Formula	Symmetry	System	Theory	Remark	Result
orthorhombic ScCuGa	Pnma, No. 62	-	GGA-PBEsol	-	D(E) averaged from about 0.4 eV below to about 0.4 eV above EF 0.586 states/eV per atom
monoclinic Ni3Sb2As2	P21/c, No. 14	Ni-site Ag (8-fold site), substituted fraction x = 1/12	GGA-PBEsol	-	D(E) averaged from about 0.4 eV below to about 0.4 eV above EF 0.516 states/eV per atom
monoclinic Li2CuO2	C2/m, No. 12	O-site Se, substituted fraction x = 1/12	GGA-PBEsol	doubtful: the moment doesn't fit the electron count, so bands are partly filled on this k-mesh	D(E) averaged from about 0.4 eV below to about 0.4 eV above EF 0.248 states/eV per atom; DOS spin polarization near EF -18.17 %; total magnetic moment per cell 4.233 μ_B; largest atomic spin magnetic moment 0.536 μ_B
MgIn2	I4/mmm	neutral Mg-on-In antisite, 27-atom cell	AM05	-	D(E) averaged from about 0.4 eV below to about 0.4 eV above EF 0.433 states/eV per atom
triclinic ordered Sn0.5Si3Ge1.5C2	P1, No. 1	Si-site In (site 1 of 6), substituted fraction x = 1/18	MS1	-	D(E) averaged from about 0.4 eV below to about 0.4 eV above EF 0.093 states/eV per atom
VW2MoSi8	P4/mmm	-	r2SCAN+SOC	-	D(E) averaged from about 0.4 eV below to about 0.4 eV above EF 0.218 states/eV per atom
tetragonal BaZn2GaP	I4mm, No. 107	-	HSE06 hybrid DFT	-	D(E) averaged from about 0.4 eV below to about 0.4 eV above EF 0.142 states/eV per atom
monoclinic ordered Ta0.25Nb0.75As0.5P0.5	C2, No. 5	-	vdW-DF3-opt2	-	D(E) averaged from about 0.4 eV below to about 0.4 eV above EF 0.262 states/eV per atom